## adsorbate-free W(110), Br atom (bonded to 3 W of the surface; one of 2 alike) of reacted Br2 (split into 2 × Br (on W)), θ = 0.88 nm⁻²
r²SCAN ΔSCF on r²SCAN+rVV10 geometries results
remark: its lab check passed, but had no case like this; other products may be lower
E_B(Br 3d5/2) (E_F = 0, calibrated to one experimental line): 69.83 eV

## surface-hydroxylated m-HfO2(-111) (2.3 OH_t and 2.3 OH_br per nm²), Br atom (bonded to Si, and to 2 Hf of the surface) of intact adsorbed SiBr4, θ = 0.76 nm⁻²
HSE06 ΔSCF on r²SCAN+rVV10 geometries results
remark: its lab check passed, but had no case like this; partly dissociated, with a bond stretched by over 18%; at best metastable, as a reacted form is lower
E_B(Br 3d5/2) (adsorbate-free surface E_vac = 0, calibrated to one experimental line): 73.74 eV

## germanium (100) surface (2×1) whose dimers each carry one hydrogen atom and one OH group, with all the groups on the same side of the row, Br atom (no bond to the surface; accepting 2 H bonds from O) of reacted HBr (split into Br (with no bond to the surface) and H (on O)), θ = 0.78 nm⁻²
r²SCAN ΔSCF on r²SCAN+rVV10 geometries results
remark: its lab check passed, but had no case like this; other products may be lower
E_B(Br 3d5/2) (adsorbate-free surface E_vac = 0, calibrated to one experimental line): 72.41 eV

## Br/Si(100)-(2×1) (1 ML, one Br per dimer atom), surface Br atom (bonded to Al of the adsorbate; 2.7 Å above the adsorbate-free surface's top heavy atom) beside reacted AlMe3 (split into C2H6AlBr (with Br from the slab, with no bond to the surface) and CH3 (on Si)), θ = 0.85 nm⁻²
PBEsol ΔSCF on r²SCAN+rVV10 geometries results
remark: its lab check passed, but had no case like this; other products may be lower
E_B(Br 3d5/2) (adsorbate-free surface E_vac = 0, calibrated to one experimental line): 74.34 eV

## bare α-Al2O3(0001), Br atom (bonded to Br) of intact adsorbed Br2, coverage 0.73 per nm²
PBEsol ΔSCF on r²SCAN+rVV10 geometries results
remark: its lab check passed, but had no case like this; less sure, as electrons probably drifted into a level that the hole pulls down; a charge-transfer final state, so the main line may lie higher
E_B(Br 3d5/2) (adsorbate-free surface E_vac = 0, calibrated to one experimental line): 74.60 eV